Simulation summary

| Crystal | Symmetry | System | Method | Density [g/cm³] | Mean distance to the nearest neighbour [Å] | Lattice constant a [Å] | Lattice constant b [Å] | Lattice constant c [Å] | Β of the conventional cell [°] |
|---|---|---|---|---|---|---|---|---|---|
| monoclinic GaAlSbAs | Pm, monoclinic | superlattice, 3/3 stacking | PBE | 4.547 | 2.552 | 7.306 | 12.75 | 7.311 | 109.3 |